Calculated properties

HfF4(100), ligand transfer F* + SiI4 → I* + SiFI3, which hands I to a top Hf atom (originally bonded to 6 F), 1.52 nm² cell by ωB97M-V//r2SCAN+rVV10 (remark: r2SCAN+rVV10 missed its lab check on barriers; the product has a lower form) → effective activation energy Ea,eff (largest uphill climb from any state to a later one, desorption included) 0.97 eV
MgO (space group Fm-3m), B on Mg's site next to N on O's site, charge 0, Cs symmetry, local vibrational mode: the 3rd highest of 4 by r²SCAN (remark: its lab check passed, but had no case like this) → harmonic wavenumber ν̃ 817 1/cm, harmonic LVM frequency (defect nitrogen as ¹⁵N instead of ¹⁴N) 809 1/cm, harmonic vibrational frequency with the defect's ¹¹B replaced by ¹⁰B 822 1/cm
second intermediate of Si-Si bond cleavage by OH⁻ in water, computed on the Si(OH)3-SiF3 cluster model of silicon, 3 further explicit waters, etchant at 1 mol/L, associative path; at this point: with the bond broken and a new group on the center by B3LYP-D4/C-PCM → distance between the central Si and the leaving Si 4.981 angstrom
otherwise clean Si(001)-2×1, reaction SiHCl2* → SiCl2* + H* (decomposition of an adsorbed fragment; the group's H moves to a surface Si atom that is three or more bonds from its site, and its Si atom bonds to a surface Si atom that is bonded to its site) at neighbouring atoms of two dimers in one row (Si-SiHCl2 and Si-H), 2.36 nm² cell by transition-state theory on rev-vdW-DF2//r2SCAN+rVV10 (remark: r2SCAN+rVV10 missed its lab check on barriers; a lower path may exist; the reference surface isn't in its lowest form; the reference surface relaxed to a lower form) → log₁₀ of the first-order rate constant for barrier crossing at 400 °C, in s⁻¹ 6.9, log₁₀ of the first-order rate constant for barrier crossing at 600 °C, in s⁻¹ 8.3, log₁₀ of the first-order rate constant for barrier crossing at 800 °C, in s⁻¹ 9.2, log₁₀ of the first-order rate constant for barrier crossing at 1000 °C, in s⁻¹ 9.8
NiSi (space group Pnma), C-C pair (C off-centre on a vacant Ni site), MnP type structure, 96-site supercell, 2.78 Å apart, on lattice sites 2.65 Å apart, sharing no host neighbours, one C beside 3 Si and 1 Ni, one C beside 4 Si by PBEsol on rescaled r2SCAN geometries (remark: not checked against measurements; may include binding to the vacancy beside C; the interaction reaches far, so further shells and periodic images may matter) → binding energy (positive for attraction) 0.688 eV
InGaZnO4 (space group #10), pair made of F at the O position and an interstitial F atom (F_O–F_i), ordered-cation cell, O site, neighbours 2 Ga + 2 Zn, d_avg = 1.99 Å, M = 2 μB (q = +2), M = 1 μB (q = +1), metastable at q = +1 by HISS + one-dimensional multiphonon theory with HSE06 coupling (remark: such values missed their lab check badly, and real capture can be far faster) → σp(T = 300 K) for direct multiphonon capture of a hole at a defect of charge +1 1.1e-19 cm²
zinc-blende GaP, As at the Ga position (AsGa), total magnetic moment 1 μB for q = +1 and 0 μB for q = 0 by DD-r2SCAN (remark: such barriers missed their lab check, and real ones can be far lower) → Eb,n (classical, CC diagram, q = +1 before capture) 1.53 eV, ΔEb for e⁻ capture (Marcus), initial charge state +1 1.40 eV, classical hole capture barrier at charge 0 from the configuration coordinate diagram 2.07 eV, Marcus barrier for hole capture in charge state 0 1.43 eV
gaseous Ti(vinyl)(OMe)3, name: trimethoxo(vinyl)titanium by binary-encounter-Bethe (BEB) theory on G0W0 levels//ωB97X-D3(BJ) (remark: not checked against measurements) → maximum total electron-impact ionization cross section 24.1 Å², electron energy at the ionization cross section maximum 79 eV
ZrO2 in the tetragonal P42/nmc phase with 3.12% calcium and 3.12% tungsten substitution on the cation sublattice, relaxed lattice parameters and positions (zero stress), one Zr30CaWO64 SQS, no configurational averaging by r2SCAN+rVV10 → average Bader charge of Ca 1.59 e, average Bader charge of Zr 2.70 e, average Bader charge of W 3.09 e, average Bader charge of O -1.34 e
Ru(acac)2(CO)2 adsorbed on Ru(10-15) precovered with 5.9 Al per nm², 1.69 nm² cell, acac: acetylacetonate by rev-vdW-DF2 (remark: this method missed its lab check on clean surfaces) → ΔE_ads (negative for stable adsorption) -4.54 eV
α-cristobalite SiO2(101) with 4.9 single silanols per nm², reaction O-Sn(OMe)3* + NH3 → O-Sn(NH2)(OMe)2* + MeOH (co-reactant's ligand exchange; following O-H* + Sn(OMe)4 → O-Sn(OMe)3* + MeOH; the grafted Sn is bonded to one O and one OH of the surface), 1.63 nm² cell by r2SCAN+rVV10 (remark: charges from the smooth valence density) → net Bader charge of the reacting Sn at the TS 2.41 e, net Bader charge of the reacting N at the TS -1.39 e
non-crystalline Ga-Zn oxide of metal composition Ga:Zn = 2:1, O atom (of a hydroxyl; neighbours Ga at 1.85 Å (which has 4 O), Ga at 1.90 Å (4 O); H at 0.996 Å; 1.0 Å from the defect) at interstitial H (charge -1; as a hydroxyl; nearest metals Ga at 2.4 Å, Ga at 2.4 Å, Ga at 2.6 Å, Ga at 2.9 Å and Ga at 3.0 Å) by HSE06 on r2SCAN geometries (remark: such values missed their lab check; a learned potential made the glass; metals trap two of the electrons; includes a lasting rearrangement of the glass; the sign means little, as η is near 1) → ¹⁷O C_Q 6.11 MHz, asymmetry parameter of the nuclear quadrupole interaction 0.75
Rh(acac)(cod) adsorbed on Rh(111) precovered with 23.5 B per nm², 1.57 nm² cell, acac: acetylacetonate, cod: 1,5-cyclooctadiene by RPBE//rev-vdW-DF2 (remark: the same calculation in rev-vdW-DF2 missed its lab check on clean surfaces; the surface itself rearranges; an adsorbed state may be short-lived; the layer has a lower arrangement that the search missed; the search may have missed a lower arrangement of the layer) → ΔE_ads (negative for stable adsorption) -0.21 eV
gaseous 3-hexyne, C atom (bonded to 2 H and 2 C; one of 2 alike), isolated molecule by all-electron r2SCAN ΔSCF on r2SCAN+rVV10 geometries → C 1s XPS peak shift in binding energy, referenced to C with 4 bonded H neighbours in CH4 vapour 0.43 eV
CuAu-I ordered In0.5Ga0.5As, Ru at the Ga position (RuGa), In and Ga in alternate (001) planes (the real alloy is mostly random), charge +1, atom: As with 1 Ru at 2.37 Å, 1 Ga at 2.53 Å and 2 In at 2.67 Å, 2.4 Å from the defect by HSE06 ΔSCF on r2SCAN geometries (remark: such values missed their lab check; one k-point can split like atoms by about 0.3 eV) → As 3d core-level binding energy shift from the defect-free crystal 0.32 eV
monoclinic ZrO2, pair made of Mg at the Zr position and an O monovacancy (MgZr–VO), charge -1, spin 1/2, on the O site with 3 Zr at a mean 2.09 Å, about C1 symmetry, nucleus: Zr with 6 O at 2.04 to 2.26 Å, with the most spin by PBEsol on HSE06 geometries (remark: hardly checked against measurements for such a metal; much of the isotropic part may be the PAW potential's error; the isotropic part is numerically unsure by about 3 MHz; the orbital term is left out, and may be large; the isotropic part lacks core polarization) → isotropic hyperfine parameter a for zirconium-91 -100 MHz